Computed values

SrHfNb2O8 [P-3m1], on the lattice of SrHfV2O8 | DD-r2SCANH | calculated direct band gap: 7.277 eV